Computed values

Within r2SCAN meta-GGA, orthorhombic Al$_{4}$CuAg$_{3}$ in Pmmm is found to have an atomic volume of 16 A^3/atom.
Within r2SCAN meta-GGA, Ca3Ni8In in R3m (at 20 GPa) is found to have an atomic volume of 13 A^3/atom.